When Ta2Y5O12 (C2/m, #12) is calculated with r2SCAN, the absorption of a small sphere in water (400 to 700 nm) is 0.52 μm²/μm³ and the absorption of a small sphere in water (700 to 1350 nm) is 8.1 μm²/μm³.
When Ni4PtIn (F-43m) is calculated with r2SCAN, the absorption of a small sphere in water (400 to 700 nm) is 18 μm²/μm³ and the absorption of a small sphere in water (700 to 1350 nm) is 4.4 μm²/μm³.
When Al5ZnRh4 (P4/mmm, #123) is calculated with r2SCAN, the absorption of a small sphere in water (400 to 700 nm) is 18 μm²/μm³ and the absorption of a small sphere in water (700 to 1350 nm) is 5.5 μm²/μm³.
When Zn3Mg7 (P63mc, #186) is calculated with r2SCAN, the absorption of a small sphere in water (400 to 700 nm) is 7.1 μm²/μm³ and the absorption of a small sphere in water (700 to 1350 nm) is 1.8 μm²/μm³.
We ran r2SCAN on Pb3Zr5 (P63/mcm, #193) and found that its absorption of a small sphere in water (400 to 700 nm) is 15 μm²/μm³ and its absorption of a small sphere in water (700 to 1350 nm) is 4.4 μm²/μm³.
We ran r2SCAN on AgRhCa2C (P4/mmm, #123) and found that its absorption of a small sphere in water (400 to 700 nm) is 24 μm²/μm³ and its absorption of a small sphere in water (700 to 1350 nm) is 6.7 μm²/μm³.
We ran r2SCAN on Pt3Ru4Ni2 (C2/m, #12) and found that its absorption of a small sphere in water (400 to 700 nm) is 6.5 μm²/μm³ and its absorption of a small sphere in water (700 to 1350 nm) is 1.5 μm²/μm³.
We ran r2SCAN on Pt2AsTe (P-6m2) and found that its absorption of a small sphere in water (400 to 700 nm) is 22 μm²/μm³ and its absorption of a small sphere in water (700 to 1350 nm) is 3.3 μm²/μm³.
When LaMgPdAg (R3m) is calculated with r2SCAN, the absorption of a small sphere in water (400 to 700 nm) is 28 μm²/μm³ and the absorption of a small sphere in water (700 to 1350 nm) is 5.3 μm²/μm³.
When MoTiGe (Pmmn, #59) is calculated with r2SCAN, the absorption of a small sphere in water (400 to 700 nm) is 11 μm²/μm³ and the absorption of a small sphere in water (700 to 1350 nm) is 4.2 μm²/μm³.
We ran r2SCAN on SnRu5Nb2B2 (P4/mbm, #127) and found that its absorption of a small sphere in water (400 to 700 nm) is 7.8 μm²/μm³ and its absorption of a small sphere in water (700 to 1350 nm) is 2.5 μm²/μm³.
We ran r2SCAN on CaLaCo4B4 (P4/mmm) and found that its absorption of a small sphere in water (400 to 700 nm) is 18 μm²/μm³ and its absorption of a small sphere in water (700 to 1350 nm) is 6.6 μm²/μm³.